Formula; Method; Result
Ru (314̄0) GB with V_Ru (tight site); PET-MAD (a learned potential); "segregation energy per defect -1.38 eV; boundary energy 1.89 J/m²; excess volume 0.319 Å"
a (10-11) grain boundary in Ru with O in hole 2 and O in hole 3 and O for its tight atom, in a 3-fold cell; PET-MAD (a learned potential); "segregation energy per defect -0.842 eV; boundary energy -0.625 J/m²; excess volume 0.590 Å"
Mo Σ3(111) grain boundary with a vacancy at the loose site; LDA (VASP, on a learned potential's structure); segregation energy per defect -2.85 eV
monolayer Al/Cd(0001) surface with adsorbed oxygen; PET-MAD (a learned potential); "O adsorption energy at 1/4 ML -5.37 eV; O adsorption energy from 1/4 to 1/2 ML -5.87 eV; O adsorption energy from 1/2 to 1 ML -6.29 eV; upright O vibration at 1/4 ML 346 cm⁻¹"
C in a void of the film (site 3, with 1 Ti and 4 Si as neighbours) at a contact of amorphous Ti0.50Si0.50 on Si, sample 11; r2SCAN (VASP, relaxed); "segregation energy from the bulk -0.71 eV; shift of the electron barrier 0.0134 eV; volume added by the dopant -0.257 Å³"
O on 2 ML Re/Ti(0001); BEEF-vdW (Quantum ESPRESSO); "O adsorption energy at 1/4 ML -3.76 eV; O adsorption energy from 1/4 to 1/2 ML -3.65 eV; O adsorption energy from 1/2 to 1 ML -3.19 eV; change in work function at 1/4 ML 0.04 eV"
Pb migration along the O–Ge–O path (Ge replacing Si⁴⁺) at the Si(001)/SiO₂ interface under +4.2% strain (model A, around site 5, Si–O–Si angles of 131° and 146°); PET-MAD (a learned potential); "formation energy relative to the atom in crystalline Si 0.704 eV; energy change in the hop -0.269 eV"
substitutional In on Si site 2 (2 Ge and 2 Si neighbors) in layer 3 of the a-Ti₀.₅₀(Si,Ge)0.50/Si₀.₅Ge₀.₅ interface (sample 9); HSE06+SOC; "segregation energy from the bulk -0.892 eV; shift of the electron barrier 0.522 eV"
Ba hopping along Si³⁺-O-Si⁴⁺ at a Si(111)/SiO2 interface, model A (across 22: Si-O-Si 141°) at -2.4% strain; HSE06 (VASP, on relaxed structures, arrangements: 3); "formation energy relative to the atom in crystalline Si -4.47 eV; energy change in the hop 0.895 eV"
P for Si in plane 2 (site 4, with 1 Ni and 4 Si as neighbours) at a contact of amorphous Ni0.50Si0.50 on Si, sample 2; a tunnelling model on r2SCAN (VASP, relaxed); log10 of the contact resistivity in Ω cm² -9.31
S for Si in plane 1 (site 7, with 4 Ti and 3 Si as neighbours) at a contact of amorphous Ti0.50Si0.50 on Si, wide sample 2; a tunnelling model on r2SCAN (VASP, unrelaxed); log10 of the contact resistivity in Ω cm² -9.35
Cu Σ3(112) GB (variant 2) + S_i at site 1; PET-MAD (a learned potential); "segregation energy per defect -0.924 eV; boundary energy 0.572 J/m²; excess volume 0.565 Å"